We ran r2SCAN+rVV10 on CsGaTe2 (space group C2/c) and found that its hole effective mass along [100] is 0.63 m₀ and its hole effective mass along b is 0.63 m₀.

When Ba2RuIrO6 (space group R-3m) is calculated with r²SCAN, the effective hole mass parallel to the ab plane is 9.6 m₀ and the hole effective mass along [001] is 0.57 m₀.

We ran r²SCAN on RaMg2S3 (space group Immm) and found that its hole effective mass along b is 0.34 m₀, its hole effective mass along [001] is 0.94 m₀ and its hole effective mass along [100] is 1.2 m₀.

When CsLiLa2S4 (space group Cmcm) is calculated with r2SCAN+rVV10, the hole effective mass along [001] is 0.99 m₀, the hole effective mass along [100] is 2.9 m₀ and the hole effective mass along b is 5.0 m₀.